Simulation summary

We ran DFT (r2SCAN) on an O atom (bonded to 1 In, 1 Ga and 1 Zn; 3.40 Å from the defect) at an O vacancy (charge 0; the missing O was bonded to 2 In and 1 Zn; nearest metals In at 1.8 Å, Zn at 2.1 Å, In at 2.5 Å, Ga at 3.1 Å and Ga at 3.6 Å) in low-density amorphous InGaZnO4 (5.24 g/cm³) (remark: not checked against measurements; a learned potential made the glass; with the core hole its sign may differ) and found that its initial-state O 1s core-level binding energy shift relative to the O average in the defect-free film is -0.49 eV and its O 1s binding energy shift in the initial-state approximation, relative to the same atom without the defect is 0.20 eV.